Simulation summary

Q: What does HSE06 hybrid DFT give for SrLaZnRuO6 (Pc)?
A: The computed direct band gap is 2.79 eV.

Q: What does r2SCAN meta-GGA give for CoAl3 (P63/mmc)?
A: The enthalpy of formation is -0.37 eV atom⁻¹.
Experiment gives CoAl3 (phase not stated) a formation enthalpy of -36.4 kcal/mol, or -0.395 eV/atom (298 K).

Q: What does r2SCAN meta-GGA give for the (100) facet of TaFeSi2 (Immm)?
A: The E_surf is 2.32 J/m2.

Q: What does r2SCAN meta-GGA give for Ba3CoO5 (Pnma)?
A: The magnetic moment is 0.00 μB/atom.